Calculated properties

Within r²SCAN+U, K17Fe5O16 (space group Cm) is found to have a shear modulus of 22.0 GPa, a tensile modulus of 56.9 GPa, a negative ratio of transverse to axial strain of 0.30, a volumetric mass density of 2.84 g/cc, a hydrostatic bulk modulus of 46.2 GPa and a universal elastic anisotropy index of 0.14.

Within r²SCAN+rVV10, Ba₂SiSe₄ (space group P2₁/m, No. 11) is found to have a shear modulus of 17.0 GPa, a tensile modulus of 43.3 GPa, a negative ratio of transverse to axial strain of 0.27, a volumetric mass density of 4.89 g/cc, a hydrostatic bulk modulus of 31.0 GPa and a universal elastic anisotropy index of 1.3. As measured, it has a density of 4.9 g/cm³ (monoclinic, calculated from X-ray cell).

aragonite-type praseodymium borate was studied in r2SCAN meta-GGA, where its shear modulus equals 56.8 GPa, its tensile modulus equals 147 GPa, its negative ratio of transverse to axial strain equals 0.30, its volumetric mass density equals 5.51 g/cc, its hydrostatic bulk modulus equals 116 GPa and its universal elastic anisotropy index equals 0.71.

Sr₆Pt(CN₂)₂N₃ (space group P2₁2₁2, No. 18) was studied in r2SCAN meta-GGA, where its shear modulus equals 27.1 GPa, its tensile modulus equals 71.2 GPa, its negative ratio of transverse to axial strain equals 0.31, its volumetric mass density equals 4.98 g/cc, its hydrostatic bulk modulus equals 63.4 GPa and its universal elastic anisotropy index equals 0.31.

Within r²SCAN+rVV10, CaLa₅Te₆ (space group C2/m, No. 12) is found to have a shear modulus of 26.0 GPa, a tensile modulus of 67.7 GPa, a negative ratio of transverse to axial strain of 0.30, a volumetric mass density of 6.21 g/cc, a hydrostatic bulk modulus of 56.9 GPa and a universal elastic anisotropy index of 4.2.

magnesium hafnate (space group R3c, No. 161) was studied in r2SCAN meta-GGA, where its shear modulus equals 98.1 GPa, its tensile modulus equals 247 GPa, its negative ratio of transverse to axial strain equals 0.26, its volumetric mass density equals 7.33 g/cc, its hydrostatic bulk modulus equals 171 GPa and its universal elastic anisotropy index equals 0.04.

Sc₂Mg₃Zr (space group P4/mmm, No. 123) was studied in r2SCAN meta-GGA, where its shear modulus equals 33.4 GPa, its tensile modulus equals 84.2 GPa, its negative ratio of transverse to axial strain equals 0.26, its volumetric mass density equals 3.09 g/cc, its hydrostatic bulk modulus equals 58.5 GPa and its universal elastic anisotropy index equals 4.7.

Within r²SCAN+rVV10, CsPrHgSe₃ (space group Cmcm, No. 63) is found to have a shear modulus of 16.2 GPa, a tensile modulus of 40.2 GPa, a negative ratio of transverse to axial strain of 0.24, a volumetric mass density of 6.06 g/cc, a hydrostatic bulk modulus of 24.4 GPa and a universal elastic anisotropy index of 1.1. In experiments on it, the density is 6.153 g/cm³ (orthorhombic, 153 K, calculated from X-ray cell).

Within r²SCAN+rVV10, C22H24O16Sm2 (space group P-1) is found to have a shear modulus of 12.2 GPa, a tensile modulus of 32.3 GPa, a negative ratio of transverse to axial strain of 0.32, a volumetric mass density of 2.26 g/cc, a hydrostatic bulk modulus of 28.1 GPa and a universal elastic anisotropy index of 5.3.

Ca₂IrGa₂ (space group C2/m, No. 12) was studied in r2SCAN meta-GGA, where its shear modulus equals 29.3 GPa, its tensile modulus equals 75.3 GPa, its negative ratio of transverse to axial strain equals 0.28, its volumetric mass density equals 6.15 g/cc, its hydrostatic bulk modulus equals 56.6 GPa and its universal elastic anisotropy index equals 0.59.

gadolinium pyrosilicate (space group P2₁/c, No. 14) was studied in r2SCAN meta-GGA, where its shear modulus equals 59.7 GPa, its tensile modulus equals 157 GPa, its negative ratio of transverse to axial strain equals 0.31, its volumetric mass density equals 5.47 g/cc, its hydrostatic bulk modulus equals 136 GPa and its universal elastic anisotropy index equals 1.4. Experiment gives Gd2Si2O7 (type E (orthorhombic), Pna21) a density of 5.51 g/cm³ (powder, X-ray density).

CaLa2Si2 (space group P4/mbm) was studied in r2SCAN meta-GGA, where its shear modulus equals 43.5 GPa, its tensile modulus equals 105 GPa, its negative ratio of transverse to axial strain equals 0.20, its volumetric mass density equals 4.48 g/cc, its hydrostatic bulk modulus equals 59.0 GPa and its universal elastic anisotropy index equals 0.16.

Mg₂TeSe (space group R3̄m, No. 166) was studied in r2SCAN meta-GGA, where its shear modulus equals 38.4 GPa, its tensile modulus equals 94.0 GPa, its negative ratio of transverse to axial strain equals 0.22, its volumetric mass density equals 4.53 g/cc, its hydrostatic bulk modulus equals 56.9 GPa and its universal elastic anisotropy index equals 0.01.

Within r2SCAN meta-GGA, Hf₄ZrN₄ (space group I4/m, No. 87) is found to have a shear modulus of 128 GPa, a tensile modulus of 325 GPa, a negative ratio of transverse to axial strain of 0.27, a volumetric mass density of 12.2 g/cc, a hydrostatic bulk modulus of 238 GPa and a universal elastic anisotropy index of 0.06.

LiCa₂SiN₃ (space group P2₁/c, No. 14) was studied in r2SCAN meta-GGA, where its shear modulus equals 45.2 GPa, its tensile modulus equals 114 GPa, its negative ratio of transverse to axial strain equals 0.26, its volumetric mass density equals 2.96 g/cc, its hydrostatic bulk modulus equals 67.1 GPa and its universal elastic anisotropy index equals 1.7.

BaPd2F6 (space group I4/mmm) was studied in r2SCAN meta-GGA, where its shear modulus equals 23.4 GPa, its tensile modulus equals 63.6 GPa, its negative ratio of transverse to axial strain equals 0.36, its volumetric mass density equals 5.37 g/cc, its hydrostatic bulk modulus equals 75.7 GPa and its universal elastic anisotropy index equals 2.3.

CrFe₅Ir₆ (space group Immm, No. 71) was studied in r2SCAN meta-GGA, where its shear modulus equals 119 GPa, its tensile modulus equals 307 GPa, its negative ratio of transverse to axial strain equals 0.29, its volumetric mass density equals 15.3 g/cc, its hydrostatic bulk modulus equals 248 GPa and its universal elastic anisotropy index equals 1.2.

Mg₂ZnMoN₄ (space group I4̄2m, No. 121) was studied in r2SCAN meta-GGA, where its shear modulus equals 63.7 GPa, its tensile modulus equals 166 GPa, its negative ratio of transverse to axial strain equals 0.30, its volumetric mass density equals 4.40 g/cc, its hydrostatic bulk modulus equals 140 GPa and its universal elastic anisotropy index equals 0.66.

Ti₄NbNi₄P₄ (space group I4/m, No. 87) was studied in r2SCAN meta-GGA, where its shear modulus equals 110 GPa, its tensile modulus equals 279 GPa, its negative ratio of transverse to axial strain equals 0.27, its volumetric mass density equals 6.38 g/cc, its hydrostatic bulk modulus equals 201 GPa and its universal elastic anisotropy index equals 0.07.

TaV5Pt2 (space group P-4m2) was studied in r2SCAN meta-GGA, where its shear modulus equals 111 GPa, its tensile modulus equals 284 GPa, its negative ratio of transverse to axial strain equals 0.27, its volumetric mass density equals 11.8 g/cc, its hydrostatic bulk modulus equals 209 GPa and its universal elastic anisotropy index equals 0.32.

Sr2GeO4 (space group P21/m) was studied in r2SCAN meta-GGA, where its shear modulus equals 20.9 GPa, its tensile modulus equals 56.3 GPa, its negative ratio of transverse to axial strain equals 0.35, its volumetric mass density equals 4.70 g/cc, its hydrostatic bulk modulus equals 57.5 GPa and its universal elastic anisotropy index equals 6.7.

Within r2SCAN meta-GGA, TiMn₃Ga₂C₂ (space group P3m1, No. 156) is found to have a shear modulus of 103 GPa, a tensile modulus of 254 GPa, a negative ratio of transverse to axial strain of 0.24, a volumetric mass density of 6.61 g/cc, a hydrostatic bulk modulus of 160 GPa and a universal elastic anisotropy index of 0.02.

TaVRu (space group I4mm, No. 107) was studied in r2SCAN meta-GGA, where its shear modulus equals 104 GPa, its tensile modulus equals 274 GPa, its negative ratio of transverse to axial strain equals 0.31, its volumetric mass density equals 12.4 g/cc, its hydrostatic bulk modulus equals 241 GPa and its universal elastic anisotropy index equals 0.06.

Within r²SCAN+rVV10, Rb₂NpCl₆ (space group Fm3̄m, No. 225) is found to have a shear modulus of 8.0 GPa, a tensile modulus of 20.8 GPa, a negative ratio of transverse to axial strain of 0.29, a volumetric mass density of 3.80 g/cc, a hydrostatic bulk modulus of 16.8 GPa and a universal elastic anisotropy index of 0.36.